Calculated properties

Crystal; Symmetry; Functional; Shear modulus [GPa]; Young's modulus E [GPa]; experimental value
Ag3PTe4; Pmn2_1; r2SCAN+rVV10; 12; 33; -
CaScGe; P4/nmm; r²SCAN; 38; 92; -
CoFeN2; I-42d; r²SCAN; 51; 136; -
Ce6MgN8; Fm-3m; r²SCAN; 55; 148; -
Cu2WO4; Cmc2_1; r²SCAN; 33; 90; -
Y2OsO6; P4_2/mnm; r²SCAN; 61; 163; -
Ni9Al6Si10; Imm2; r²SCAN; 88; 224; -
ordered OsGa0.5Al1.5; C2; r2SCAN+rVV10; 125; 313; -
ordered CdTe0.5S0.5; P3m1; r2SCAN+rVV10; 14; 38; -
CuGaSiTe4; I-4; r2SCAN+rVV10; 24; 61; -
RaPdSi; P2_13; r²SCAN; 27; 72; -
BaCdO2; P3121; r²SCAN; 18; 50; -
Zr6ZnSb2; P-62m; r²SCAN; 65.2; 165; -
ScHfW3C5; Pmm2; r²SCAN; 205; 505; -
Ba4Zn4Ge19; I-42m; r²SCAN; 44; 106; Ba4Zn4Ge19 (Pm-3n): Young's modulus = 100 GPa (298 K, resonant ultrasound spectroscopy)
GeSi2; Cmcm; r²SCAN; 64; 155; -